Simulation summary

Ru(0001), with a full layer of H in fcc hollows, surface Ru atom (bonded to 4 H and 9 Ru, and to Al of the adsorbate; 0.2 Å above the adsorbate-free surface's top heavy atom; one of 2 alike) beside intact adsorbed AlH3(NMe3), coverage 0.99 per nm² | r2SCAN+rVV10 | shortest bond length Ru-H: 1.66 Å | longest bond length Ru-H: 1.90 Å | shortest bond length Ru-Ru: 2.71 Å | longest bond length Ru-Ru: 2.84 Å | bond length Ru-Al (to the adsorbate): 2.59 Å